compound, space group, case, method, result
ordered MoSeTe0.5S0.5, -, "2D form, strained +0.75% along both in-plane axes", DFT-PBE, lowest Γ-point phonon frequency excluding acoustic modes (imaginary reported as negative) 95.41 cm^-1
TiMoRuCo, Pmmm, -, PET-OMat-S (machine-learned potential), lowest Γ-point phonon frequency excluding acoustic modes (imaginary reported as negative) 81.68 cm^-1
tetragonal InAuO, "P-42m, No. 111", -, DFT-PBEsol, lowest Γ-point phonon frequency excluding acoustic modes (imaginary reported as negative) -61.91 cm^-1
HgAsSe2, R-3m, -, DFT-PBE, lowest Γ-point phonon frequency excluding acoustic modes (imaginary reported as negative) 58.29 cm^-1
PrVO2S, P4/mmm, -, PET-OMat-S (machine-learned potential), lowest Γ-point phonon frequency excluding acoustic modes (imaginary reported as negative) -199.5 cm^-1
hexagonal Cu3Sn, "P6_3/mmc, No. 194", uniaxially strained by -1.5% along [1-100], MACE-MPA-0 (machine-learned potential), lowest Γ-point phonon frequency excluding acoustic modes (imaginary reported as negative) 78.34 cm^-1
L12 AuCu3, "Pm-3m, No. 221", same cell size and shape as PdCu3, EAM (force field), lowest Γ-point phonon frequency excluding acoustic modes (imaginary reported as negative) 127.0 cm^-1
trigonal ordered Sn1.5Si1.5C, "P3m1, No. 156", -, PET-OMAD-S (machine-learned potential), lowest Γ-point phonon frequency excluding acoustic modes (imaginary reported as negative) -308.7 cm^-1
tetragonal ordered Ba0.5Sr0.5TiO3, "P4/mmm, No. 123", "under uniaxial strain of +1.5% in the [001] direction, other dimensions fixed", rigid-ion Morse (force field), lowest Γ-point phonon frequency excluding acoustic modes (imaginary reported as negative) 114.2 cm^-1
Mo2Te3S, -, "sheet, +1.2% biaxial strain in its plane", DFT (LDA), lowest Γ-point phonon frequency excluding acoustic modes (imaginary reported as negative) 86.68 cm^-1
hexagonal ordered In0.5Ga0.5S, "P6_3mc, No. 186", same cell size and shape as InGaSe2, PET-OMat-S+D3(BJ) (machine-learned potential), lowest Γ-point phonon frequency excluding acoustic modes (imaginary reported as negative) 13.91 cm^-1
trigonal ordered W0.5Mo0.5N, "P-3m1, No. 164", -, PET-OMAD-S (machine-learned potential), lowest Γ-point phonon frequency excluding acoustic modes (imaginary reported as negative) 153.3 cm^-1
tetragonal Mg2SO, "P4/mmm, No. 123", +1% (001) biaxial strain, DFT-PBEsol, lowest Γ-point phonon frequency excluding acoustic modes (imaginary reported as negative) -197.3 cm^-1; average high-frequency dielectric constant 4.581
hexagonal AlN, "P6_3/mmc, No. 194", "under uniaxial strain of +1.5% in the [11-20] direction, other dimensions fixed", PBEsol+D3, lowest Γ-point phonon frequency excluding acoustic modes (imaginary reported as negative) 180.9 cm^-1
B4N3P, Cm, -, DFT-PBEsol, lowest Γ-point phonon frequency excluding acoustic modes (imaginary reported as negative) 289.5 cm^-1; average high-frequency dielectric constant 6.787; direction-averaged n(0) 2.605
tetragonal BaO, "P4/nmm, No. 129", -, PET-MAD-S 1.6+D3(BJ) (machine-learned potential), lowest Γ-point phonon frequency excluding acoustic modes (imaginary reported as negative) 109.5 cm^-1
orthorhombic ordered HfSn0.5Ge0.5O4, "Immm, No. 71", -, DFT-PBEsol, lowest Γ-point phonon frequency excluding acoustic modes (imaginary reported as negative) 46.68 cm^-1
rutile SnO2, "P4_2/mnm, No. 136", uniaxially strained by -3% along [001], DFT (LDA), lowest Γ-point phonon frequency excluding acoustic modes (imaginary reported as negative) 42.81 cm^-1
tetragonal ordered In0.5Ga0.25Al0.25Sb, "P-4m2, No. 115", -, DFT (LDA), lowest Γ-point phonon frequency excluding acoustic modes (imaginary reported as negative) 38.90 cm^-1
tetragonal MnFe2Co9, "P4/mmm, No. 123", -, MEAM (force field), lowest Γ-point phonon frequency excluding acoustic modes (imaginary reported as negative) 101.9 cm^-1
rhombohedral ordered Mg0.5Zn0.5O, "R-3m, No. 166", "under uniaxial strain of +2.4% in the [0001] direction, other dimensions fixed", DFT-PBE, lowest Γ-point phonon frequency excluding acoustic modes (imaginary reported as negative) 134.4 cm^-1; average high-frequency dielectric constant 4.134
trigonal PtZnSi2, "P-3m1, No. 164", -, SevenNet-0 (machine-learned potential), lowest Γ-point phonon frequency excluding acoustic modes (imaginary reported as negative) -55.61 cm^-1
Ag2ClBr, P4/nmm, -, GFN1-xTB (tight binding), lowest Γ-point phonon frequency excluding acoustic modes (imaginary reported as negative) 11.39 cm^-1
trigonal W2Mo, "P-3m1, No. 164", +1.5% (0001) biaxial strain, DFT-PBEsol, lowest Γ-point phonon frequency excluding acoustic modes (imaginary reported as negative) 151.0 cm^-1
rhombohedral CoCu, "R-3m, No. 166", -, MEAM (force field), lowest Γ-point phonon frequency excluding acoustic modes (imaginary reported as negative) 124.8 cm^-1
MgAgAs-type ScAuSn, -, -, DFT (r2SCAN), lowest Γ-point phonon frequency excluding acoustic modes (imaginary reported as negative) 150.4 cm^-1
purple plague (AuAl2), -, uniaxially strained by -0.75% along [001], EAM (force field), lowest Γ-point phonon frequency excluding acoustic modes (imaginary reported as negative) 163.8 cm^-1
trigonal LiCrAsCl, "P3m1, No. 156", -, DFT-PBE, lowest Γ-point phonon frequency excluding acoustic modes (imaginary reported as negative) 100.5 cm^-1
BaSnZr2O6, Pmm2, -, SevenNet-l3i5 (machine-learned potential), lowest Γ-point phonon frequency excluding acoustic modes (imaginary reported as negative) 32.65 cm^-1
2H-WSSe, "P6_3mc, No. 186", +1% (0001) biaxial strain, PET-OMat-S+D3(BJ) (machine-learned potential), lowest Γ-point phonon frequency excluding acoustic modes (imaginary reported as negative) 23.53 cm^-1
tetragonal PdIrAl4, "P4/mmm, No. 123", -, PET-OMat-S (machine-learned potential), lowest Γ-point phonon frequency excluding acoustic modes (imaginary reported as negative) 73.72 cm^-1
PbSrTi2O6, P4mm, -, DFT-PBEsol, lowest Γ-point phonon frequency excluding acoustic modes (imaginary reported as negative) -68.95 cm^-1